Computed values

With r²SCAN + a wind-force scattering model, we obtain for the hop of a single V impurity into an adjacent Au vacancy in cubic gold (space group Fm-3m) (2.92 Å jump with fractional vector 0, 0.5, 0.5) (remark: this method missed its lab check; rough, as its electronic state may switch along the path; two electronic states nearly tie, and the other would give another value; the functionals differ widely; not relaxed in its magnetic state) an electron-wind parameter K = ρZ_wind for I ∥ jump vector, counted negative when the wind drives the atom along the electron flow of -132 micro-ohm cm.